[optB88-vdW//rev-vdW-DF2] Mo(CH3C(CH2)(CH3)N)((CH3)3CN)(N(CH3)2)2 adsorbed on Mo(110) (remark: the same calculation in rev-vdW-DF2 missed its lab check; some starts fell apart, so it may be short-lived): ΔEf [Mo(s), CH4(g), NH3(g), H2(g) reference] = 5.87 eV
[r2SCAN+rVV10//rev-vdW-DF2] CCCCO/Ru(10-11) (remark: the same calculation in rev-vdW-DF2 missed its lab check): formation energy relative to CH4(g), H2O(g) and H2(g) = 5.78 eV